CsWF7 [R3m] by PBE0 -> theoretical least direct gap 7.31 eV, density 4.33 g/cm³, energy above competing phases -84 meV/atom